Simulation summary

Formula & Space group & Functional & Absorption of a small sphere in water (400 to 700 nm) [μm²/μm³] & Absorption of a small sphere in water (700 to 1350 nm) [μm²/μm³] \\
\hline
Pd$_3$S$_2$ & C2/c & r²SCAN & 24 & 6.2 \\